First-principles data

optB86b-vdW run on NbPdAl in P63/mmc, No. 194, keeping the NbPdGa lattice finished: DOS within ~0.2 eV of E_F = 0.683 states/eV per atom
MS2 run on MgHfGa2 in P4/mmm, No. 123 finished: DOS within ~0.2 eV of E_F = 0.340 states/eV per atom, average band velocity magnitude at E_F = 7.262 10⁵ m/s
HSE06+D3(BJ) run on AgI in Cmme, No. 67 finished: calculated energy gap = 3.07 eV; vs expt.: AgI (cubic): band gap 2.8 eV
vdW-DF2 run on beta-Ga2O3 in C2/m, -2.4% uniaxial strain along [100], other dimensions held finished: E_strained − E_unstrained = 4.585 meV/atom, uniaxial stress (tension positive) = -4.994 GPa
HSE06 run on Na4Be4AsP3 in I4mm, No. 107, under 9 GPa finished: calculated energy gap = 2.18 eV
PBEsol run on Cs2LiMoF6 in Fm-3m, No. 225 finished: largest local spin magnetic moment μ_spin = 1.909 Bohr magnetons
PBEsol run on InGa4P3Sb2 in R3m, No. 160, (0001) plane strained biaxially by +3% finished: V/N = 25.6 A^3/atom
HSE06 run on Ga4AlSbAs4 in R3m, No. 160 finished: V/N = 24.1 A^3/atom
HSE06 run on Ca3MgO4 in Pmmm finished: heat of formation = -2.90 eV atom⁻¹
r2SCAN+D3(BJ) run on AlIn3Te8 in Cm, No. 8 finished: V/N = 31.8 A^3/atom
SevenNet-l3i5 (machine-learned potential) run on InCu2Sb in Pmmm (remark: doubtful: it relaxed to a cell whose proportions differ from the given one's by over 8%) finished: min. optical phonon freq. at Γ (imag. as negative) = -30.94 cm-1
r2SCAN+rVV10+SOC run on Ga3Al2N3Sb2 in R3m, No. 160 finished: V/N = 16.9 A^3/atom
PBEsol run on Co4Al4SiGe3 in I4mm, No. 107 finished: heat of formation = -0.41 eV atom⁻¹
r2SCAN+D3(BJ) run on HfSn2S4Se2 in Cm, No. 8, (001) plane strained biaxially by -1.2% finished: cell length a = 19.10 Å, b = 3.654 Å, c-axis lattice parameter = 6.115 Å, ρ = 5.463 g/cc, average nearest-neighbor distance = 2.562 Å, minimum first-shell coordination distance d_min of S = 2.512 Å
HSE06 run on Al2Ga2SbAs3 in Pmm2, No. 25 finished: calculated lowest direct bandgap = 1.333 eV
HISS run on Zr2TiSe6 in C2/m, No. 12 (remark: doubtful) finished: calculated energy gap = 0.98 eV